tetragonal Li2MgSiTe4 (space group I-4), on the lattice of Li2MgGeTe4; HSE12; calculated energy gap 2.89 eV
2H-niobium disulphide, -1% uniaxial strain along [11-20]; PBEsol+DMFT; largest lasting magnetic moment of any d shell in the paramagnetic regime 0.249 μB; largest unscreened (instantaneous) d-shell local moment 1.690 μB; ratio of the quasiparticle effective mass to the band mass 1.163
cubic TaCo (space group Pm-3m), -2% biaxial strain in the (001) plane; HSE06 (remark: not the ground state; doubtful); cell volume per atom 14.4 Å³ per atom
orthorhombic BaFeNiP2 (space group F222); HSE06 (remark: doubtful: the cell isn't fully relaxed); cell volume per atom 19.2 Å³ per atom
monoclinic SnGe4Si7 (space group Cm), -1% biaxial strain in the (010) plane; GW (G0W0 from PBE) (remark: doubtful); calculated smallest valence-to-conduction band gap at the same k-point 0.655 eV
Ba2LaSbO6 (space group R-3), -0.5% biaxial strain in the (0001) plane; rSCAN; average electron effective mass 0.67 m_0
Ta5W3 (space group Im-3m); PET-OMat-S (machine-learned potential); cell volume per atom 17.4 Å³ per atom
cubic FeBiO3 (space group Pm-3m); LDA (remark: not the ground state); magnetic moment per atom 0.00 μB per atom; vs experimental value: FeBiO3 (perovskite): saturation moment per atom 0.01 μB (in a saturating field, 5 K, weak ferromagnetism of canted antiferromagnet, epitaxial film, SQUID magnetometry)